Calculated properties

We ran PBEsol on HSE06 geometries on interstitial W in wurtzite GaN (P63mc) (charge +1, spin 1/2, about Cs symmetry, nucleus: Ga with 4 N at 1.88 to 1.96 Å, 3.51 Å from the atom with the most spin) and found that its ⁶⁹Ga quadrupolar coupling constant CQ is 15.4 MHz and its net spin within the atom's Voronoi cell is 0.006 electrons.
When a nearest-neighbor Li(Ga)–Zn(Ga) pair in β-gallium sesquioxide (charge 0, spin 1/2, on the Ga site with 4 O at a mean 1.84 Å and the Ga site with 4 O at a mean 1.84 Å, about C1 symmetry, nucleus: Ga with 4 O at 1.82 to 1.87 Å, 1.87 Å from the atom with the most spin) is calculated with HSE06, the ⁶⁹Ga quadrupolar coupling constant CQ is -18.1 MHz, the EFG asymmetry parameter η is 0.39, the net spin within the atom's Voronoi cell is -0.006 electrons, the integrated s spin density inside the atomic PAW sphere is -0.004 electrons, the p-projected spin magnetization within the atom's PAW sphere is -0.008 electrons and the integrated d spin density inside the atomic PAW sphere is 0.004 electrons.